Computed values

| formula | space group | system | method | direction-averaged lattice thermal conductivity at 300 K from the phonon BTE with a machine-learning interatomic potential [W/(m·K)] | lattice thermal conductivity along the most conductive direction at 300 K from the Boltzmann transport equation with a machine-learned potential [W/(m·K)] | lowest principal lattice thermal conductivity (LTC) at 300 K from a phonon BTE calculation with a machine learning potential (MLP) [W/(m·K)] | anisotropy factor κ_lat(max)/κ_lat(min) at T = 300 K from the BTE with MLIP force constants | κ_L,avg (300 K, isotopically pure, BTE, MLIP) [W/(m·K)] | average phonon broadening relative to mode frequency at 300 K from the BTE with a machine-learning force field [%] |
|---|---|---|---|---|---|---|---|---|---|
| BeAl2SiN4 | I-4 | temperature: 300 | Boltzmann equation in PET-MAD, on a structure that the potential relaxed and DFT didn't | 125.68 | 131.71 | 113.63 | 1.16 | 127.00 | 0.21 |